{"compound": "zinc-blende InP", "space_group": "F-43m, cubic", "system": "shear strain of +1.8% between the [001] and [110] directions", "method": "Vashishta (force field)", "strain energy [meV atom⁻¹]": 0.947, "shearing stress [GPa]": 0.667}
{"compound": "Cu2GeSTe2", "space_group": "Imm2", "system": "+1.5% uniaxial strain along [001]", "method": "DFT-PBEsol", "cell volume per atom [Å^3/atom]": 23.3}